BiZr(001) surface (space group P4/nmm, #129), t$_{film}$ = 12.6 Å by PBEsol -> calculated band gap 0.00 eV
La$_{2}$Se$_{3}$(100) surface (space group P2$_{1}$/m, #11), t$_{film}$ = 8.2 Å by HSE06 -> calculated band gap 2.11 eV; vs experimental value: bulk La2Se3 (I-43d): band gap = 2.3 eV
Co$_{2}$GeMn$_{2}$Si(11-20) surface (space group P-6m2, #187), t$_{film}$ = 6.0 Å by HSE06 -> calculated band gap 0.00 eV
Cu$_{2}$Mg$_{4}$Ni(0001) surface (space group R-3m, #166), t$_{film}$ = 14.0 Å by r²SCAN -> calculated band gap 0.00 eV
As$_{2}$S$_{6}$Sn$_{3}$(10-11) surface (space group P-3, #147), t$_{film}$ = 8.8 Å by HISS -> calculated band gap 1.96 eV
AuN₂Se (space group #2) by DD-r2SCANH -> calculated band gap 2.18 eV
C$_{6}$NbRu$_{4}$Ta$_{3}$ (space group P1, #1) by HSE06 -> calculated band gap 0.00 eV
Ir$_{4}$Ni(100) surface (space group I4/m, #87), t$_{film}$ = 8.9 Å by HSE06 -> calculated band gap 0.00 eV
HfRuFeGa (space group F-43m), (110) surface, 4.3 Å film by HSE06 -> calculated band gap 0.00 eV
Ga$_{2}$Ge$_{2}$O$_{7}$(010) surface (space group C2/m, #12), t$_{film}$ = 8.5 Å by HSE12 -> calculated band gap 5.19 eV
AgRu$_{5}$Y$_{6}$, slab cut parallel to the (001) plane, film thickness ~7 Å, {110}-oriented with respect to the parent cubic axes, Rh in place of the outermost Ru by HSE06 -> calculated band gap 0.00 eV
PtSe$_{4}$Sn (space group C2/m, #12) by HSE06 -> calculated band gap 0.86 eV
Co$_{2}$FeGa$_{2}$HfIr$_{2}$ (space group P-4m2, #115) by PBEsol+DMFT -> calculated band gap 0.00 eV
Au$_{5}$Cu$_{6}$Zn(001) surface (space group Immm, #71), t$_{film}$ = 5.9 Å by HSE06 -> calculated band gap 0.00 eV
Al$_{3}$Cr(0001) surface (space group P6$_{3}$/mmc, #194), t$_{film}$ = 4.5 Å by HSE06 -> calculated band gap 0.00 eV
Ca2YAu3 (space group Cmmm), (010) surface, 7.6 Å film by LDA -> calculated band gap 0.00 eV